Simulation summary

Crystal & Space group & Functional & Result & lab value \\
\hline
Ru3 Sn6 Sr1 & Cmcm, no. 63 & r2SCAN meta-GGA & mean Bader charge on strontium atoms 1.41 e; mean Bader charge on ruthenium atoms -0.73 e; mean Bader charge on tin atoms 0.13 e & - \\
Zr6C4Sb & Cmcm & r2SCAN meta-GGA & E$_{f}$ -0.95 eV per atom & - \\
Cl4 Fr2 Pb1 & I4/mmm, no. 139 & r²SCAN shifted to the HSE06 gap + spin-orbit coupling & index of refraction at 589 nm for light polarized perpendicular to the c-axis 2.02; refractive index along the c axis at 589 nm 1.86 & - \\
Sr2CuAsN & P21/m & r2SCAN meta-GGA & colour parameter L* 62; a* value 3; CIELAB b* 1; chroma C* 3 & - \\
Hf2 Mn1 Pd1 & P4/mmm, no. 123 & r2SCAN meta-GGA & real part of the dielectric constant at a wavelength of 633 nm 5.6; ε″(633 nm) 21 & - \\
Ba2 O5 Tl2 & Pnma, no. 62 & r2SCAN meta-GGA & elastic stiffness C11 116 GPa; elastic stiffness C12 63.6 GPa; elastic stiffness C13 55.0 GPa; elastic stiffness C22 125 GPa; elastic stiffness C23 65.4 GPa; elastic stiffness C33 107 GPa & - \\
C15 HfZn$_{2}$ & Fd$\bar{3}$m, no. 227 & r2SCAN meta-GGA & R(450 nm) 43 %; R(550 nm) 55 %; R(633 nm) 59 %; R(650 nm) 59 % & - \\
CsBrO3 & R3m & r²SCAN shifted to the HSE06 gap & long-wavelength limit of the optical refractive index n$_{∞}$ 1.73; electronic dielectric constant 3.00; index of refraction n for 589 nm light 1.76; birefringence in the long-wavelength limit 0.192; birefringence Δn at 589 nm 0.208; Abbe number 40 & refractive index = 1.608 (hexagonal, at 589 nm, in the basal plane) \\
Cl6 Co1 Tl1 V1 & C2, no. 5 & r²SCAN+U+rVV10 & energy above the hull (EAH) 35 meV/atom; D$_{calc}$ 3.69 g cm⁻³; formation energy E$_{f}$ calculated with spin–orbit coupling (SOC) -1.240 eV per atom & - \\
SnCl$_{4}$·8H$_{2}$O & C2/c, no. 15 & r²SCAN+rVV10 & electron effective mass m$_{n}$* (density of states) 1.1 mₑ; effective conduction band density of states (300 K) 2.9e+19 per cm³; energy separation to the next conduction band 0.39 eV; effective mass (holes) 11 mₑ; density of states effective mass of holes 6.8 mₑ; valence-band effective DOS at 300 K 4.5e+20 per cm³ & - \\
Ge3 Ni1 Sc1 & Cmmm, no. 65 & r2SCAN meta-GGA & Ge 4p orbital occupancy per atom 2.9; Ge 4p-band center vs. E$_{F}$ (occupied states) -4.05 eV & - \\
rubidium metaarsenite (RbAsO$_{2}$) & Pbcm, no. 57 & r2SCAN meta-GGA & ΔE(VB1–VB2) 0.00 eV & - \\